Computed values

Formula & Space group & Case & Theory & Remark & Result \\
\hline
Mo(110), with half a layer of O in threefold hollows (2×1) & - & band of the symmetric C-H stretch of CH3 bonded to N (one mode per cell) at the reacting site after the step SiMe3(NMe2) → SiMe3* + NMe2*, 1.1 nm² cell & GGA-PBEsol & such values missed their lab check in r2SCAN+rVV10; the product may have lower forms & harmonic wavenumber 2896 cm-1 \\
hydroxylated (101) face of α-cristobalite SiO$_{2}$ with 4.9 OH nm⁻² present as single silanols & - & band of the torsion of OH bonded to Si (one mode per cell) at the reacting site before the step Hf-O-H* + ZrCl4 → Hf-O-ZrCl3* + HCl (earlier: HfCl4 binds at O-H and loses Cl as HCl, then H2O replaces the grafted group's Cl with OH, releasing HCl (three times)), 1.6 nm² cell & rev-vdW-DF2 & such values missed their lab check in r2SCAN+rVV10 & harmonic wavenumber 799 cm-1 \\
(0001)-oriented β-Si$_{3}$N$_{4}$ with 6.0 NH$_{2}$ and 6.0 NH surface species per nm² & - & loss peak (mostly the antisymmetric N-H stretch of weakly hydrogen-bonded NH2 bonded to Si) in the infrared difference spectrum (after less before, reacting groups only, field normal to the surface, 20 cm-1 line width) of the step N-H* + Si(nPr)(OMe)3 → N-Si(nPr)(OMe)2* + MeOH, 1.5 nm² cell & r2SCAN+rVV10 & such values missed their lab check in r2SCAN+rVV10; the product may have lower forms & harmonic wavenumber 3605 cm-1 \\
Si(100)-(2×1), with one H on each dimer atom & - & band of the bend of CH bonded to two C and Ru (mixed with the C-C stretch of CH bonded to two C and Ru; wag of CH2 bonded to two C; the highest in wavenumber of 5 such; one mode per cell) at the reacting site after the step Si-H* + Ru(EtCp)(dmpd) → Si-Ru(EtCp)* + Hdmpd (dmpd = 2,4-dimethylpentadienyl), 1.2 nm² cell & r2SCAN+rVV10 & the product may have lower forms & harmonic wavenumber 1328 cm-1 \\
amorphous HfO$_{2}$ surface model (OH coverage = 6.7 nm⁻²) & - & band of the bend of OH bonded to two Hf (the highest in wavenumber of 5 such; one mode per cell) at the reacting site after the step O-H* + O-HfCl3* → (O)2HfCl2* + HCl (earlier: HfCl4 binds at O-H and loses Cl as HCl), 1.2 nm² cell & GGA-PBEsol & such values missed their lab check in r2SCAN+rVV10; one small patch, and a learned potential made the glass; the product may have lower forms & harmonic wavenumber 934 cm-1 \\
ordered Hf$_{0.5}$Zr$_{0.5}$O$_{2}$ & Pc & aluminum–nitrogen complex (Al$_{\mathrm{Hf}}$–N$_{\mathrm{O}}$), polar orthorhombic phase, Hf and Zr in alternate (001) planes, charge +1, at a 3-fold site of O, C1 symmetry, local vibrational mode: the only one, mainly a stretch of O-N & RPBE at r2SCAN's lattice & its lab check passed, but had no case like this & harmonic wavenumber 913 cm-1 \\
amorphous InGaZnO$_{4}$ surface model (OH coverage = 6.9 nm⁻²) & - & band of the O-H stretch of weakly hydrogen-bonded OH bonded to Ga and In (one mode per cell) at the reacting site after the step O-SiH2(NEt2)* + H2O → O-SiH2(OH)* + HNEt2 (earlier: SiH2(NEt2)2 binds at O-H and loses NEt2 as HNEt2), 1.2 nm² cell & r2SCAN+rVV10 & such values missed their lab check in r2SCAN+rVV10; one small patch, and a learned potential made the glass; the product may have lower forms & harmonic wavenumber 3697 cm-1; harmonic wavenumber with D in place of H 2692 cm-1 \\
bare Ru(0001) & - & band of the Ru-Ti stretch of Ti bonded to three Cl and Ru (mixed with the Ti-Cl stretch of Cl bonded to two Ru and Ti; one mode per cell) at the reacting site after the step TiCl4 → TiCl3* + Cl*, 1.0 nm² cell & r2SCAN+rVV10 & such values missed their lab check in r2SCAN+rVV10; the product may have lower forms & harmonic wavenumber 319 cm-1 \\
GaN(10-10) fully covered with Ga–NH$_{2}$ and N–H groups (one adsorbate per top-layer Ga or N) & - & band of the antisymmetric N-H stretch of weakly hydrogen-bonded NH2 bonded to Ga (2 modes per cell) at the reacting site before the step N-H* + SiMe3(NMe2) → N-SiMe3* + HNMe2, 1.0 nm² cell & GGA-PBEsol & - & harmonic wavenumber (intensity-weighted mean) 3434 cm-1 \\
ZnO & - & sulfur–vacancy complex (S$_{\mathrm{O}}$–V$_{\mathrm{O}}$), charge 0, Cs symmetry, local vibrational mode: the highest of 3, in a phonon gap & PBEsol at r2SCAN's lattice & its lab check passed, but had no case like this & harmonic wavenumber 348 cm-1 \\
zinc-blende AlAs & F-43m & O on As's site next to a vacancy of Al, charge -2, C3v symmetry, local vibrational mode: the 3rd highest of 4, in a phonon gap & r²SCAN & its lab check passed, but had no case like this & harmonic wavenumber 270 cm-1; harmonic wavenumber (64-site cell, one k-point) 268 cm-1; harmonic wavenumber (¹⁸O in place of ¹⁶O at the defect's O) 262 cm-1 \\